Computed values

bare (110) face of tungsten, Mo(CO)6 adsorbed on a full inhibitor layer of benzenethiol (bound by PhSH → C6H5* + S* + ½ H2; 2.0 per nm²), surface cell area 1.48 nm², p = 10 Pa by transition-state theory on rev-vdW-DF2//r2SCAN+rVV10 (remark: not checked against measurements; with estimated vibrations) => log10 of the equilibrium fractional coverage by the intact molecule at 250 °C, ignoring reactions -10.9
Ru(0001) surface covered by a quarter monolayer of oxygen on hcp sites in a (2×2) pattern, bis(ethylcyclopentadienyl)ruthenium adsorbed, surface cell area 1.01 nm², p = 10 Pa by transition-state theory on r2SCAN+rVV10 (remark: not checked against measurements; crowded by its periodic images) => log10 of the equilibrium fractional coverage by the intact molecule at 250 °C, ignoring reactions -0.2